| crystal | symmetry | system | method | result |
|---|---|---|---|---|
| Cs2GeSe3 | C2/m | - | r2SCAN+rVV10 | calculated band gap 2.03 eV |
| Pr3Sm2Ge3 | P63/mcm | (10-11) surface | DFT (r2SCAN) | work function φ 2.95 eV |
| Sc2Te2Se | Fddd | - | hybrid DFT (HSE06) | calculated Eg^dir 0.84 eV |
| CaBaCs4H8 | Cmmm | - | DFT (r2SCAN) | ε∞ 2.98; frequency of the lowest Γ-point optical mode 40 1/cm; max. Gamma-point phonon frequency (incl. LO/TO splitting) 1256 1/cm |
| Re4V3N6 | P-6m2 | (0001) surface | DFT (r2SCAN) | work function φ 6.66 eV |
| Ag2GeTeS2 | Imm2 | neutral V(Ge) | r2SCAN+rVV10 | M_tot(with vacancy) − M_tot(pristine) 0.00 μB |
| TiBeN2 | Pnma | - | DFT (r2SCAN) | bulk modulus 201 GPa |
| Ca8Au3Si12 | Cmmm | - | DFT (r2SCAN) | ΔEf -0.62 eV per atom |
| CuBiS2 | Pnma | - | r2SCAN+D4 | net magnetic moment μ 0.00 Bohr magnetons per atom |
| LuLaSe3 | Cmcm | (023) surface | r2SCAN+rVV10 | surface formation energy 0.81 J/m2 |
| Nb4Sn3PbO12F4 | P2/c | - | r2SCAN+rVV10 | ΔEf -2.60 eV per atom |
| ScHf3C4 | Pm-3m | - | DFT (r2SCAN) | ΔEf -0.91 eV per atom |